Calculated properties

formula, case, functional, remark, result
clean copper (111) surface, "Si2Cl6 adsorbed on a full inhibitor layer of butanethiol (bound by BuSH → C4H9S* + ½ H2; 6.1 per nm²), less one molecule per cell,, 1.48 nm² supercell, gas pressure 10 Pa", transition-state theory on r2SCAN+rVV10, not checked against measurements; with estimated vibrations, "log10 of the equilibrium fractional coverage by the intact molecule at 400 °C, ignoring reactions -9.6"
clean molybdenum (110) surface, "Mo(CO)6 adsorbed on a full inhibitor layer of 2,2,6,6-tetramethyl-3,5-heptanedione (enol) (bound by Hthd → C11H19O2* + ½ H2; 1.3 per nm²), less one molecule per cell,, 1.54 nm² supercell, gas pressure 10 Pa", transition-state theory on rev-vdW-DF2//r2SCAN+rVV10, not checked against measurements; the adsorbed molecule has taken so much charge that it has all but reacted; with estimated vibrations, "log10 of the equilibrium fractional coverage by the intact molecule at 250 °C, ignoring reactions 0.0"
clean (100) surface of TiN, "(2,4-dimethylpentadienyl)(ethylcyclopentadienyl)ruthenium adsorbed on a full inhibitor layer of pyridine (bound by pyridine → C5H4N* + ½ H2; 4.5 per nm²), less one molecule per cell,, 1.78 nm² supercell, gas pressure 10 Pa", transition-state theory on r2SCAN+rVV10, not checked against measurements; its electronic state is in doubt; with estimated vibrations, "log10 of the equilibrium fractional coverage by the intact molecule at 250 °C, ignoring reactions -9.3"
clean tungsten (110) surface, "bis(ethylbenzene)molybdenum adsorbed on a full inhibitor layer of pyridine (bound by pyridine → C5H4N* + ½ H2; 4.7 per nm²), 1.48 nm² supercell, gas pressure 10 Pa", transition-state theory on r2SCAN+rVV10, not checked against measurements; a structure isn't fully relaxed; with estimated vibrations, "log10 of the equilibrium fractional coverage by the intact molecule at 250 °C, ignoring reactions -7.9"
amorphous SiO2 with 4.1 OH per nm², "tetrakis(dimethylamido)titanium adsorbed on a full inhibitor layer of acetic acid (bound by AcOH + OH* → C2H3O2* + H2O; 3.4 per nm²), 1.45 nm² cell, gas at 10 Pa", transition-state theory on HSE06-D3(BJ)//r2SCAN+rVV10, not checked against measurements; one patch of a glass that a learned potential made; the slab has a lower form; with estimated vibrations, "log10 of the equilibrium fractional coverage by the intact molecule at 250 °C, ignoring reactions -8.5"
bare Ta(110), "MoCl5 adsorbed, 1.23 nm² cell, gas at 10 Pa", transition-state theory on r2SCAN+rVV10, "a lower, reacted state exists", "log10 of the equilibrium fractional coverage by the intact molecule at 250 °C, ignoring reactions 0.0"
amorphous Al2O3 with 7.2 OH per nm², "MoO2Br2 adsorbed, 1.11 nm² cell, gas at 10 Pa", transition-state theory on r2SCAN+rVV10, not checked against measurements; includes a surface proton's move; one patch of a glass that a learned potential made; the slab has a lower form, "log10 of the equilibrium fractional coverage by the intact molecule at 250 °C, ignoring reactions 0.0"
amorphous HfO2 with 6.7 OH/nm², "HfCl4 adsorbed, 1.19 nm² supercell, gas pressure 10 Pa", transition-state theory on ωB97M-V//r2SCAN+rVV10, not checked against measurements; one patch of a glass that a learned potential made, "log10 of the equilibrium fractional coverage by the intact molecule at 250 °C, ignoring reactions 0.0"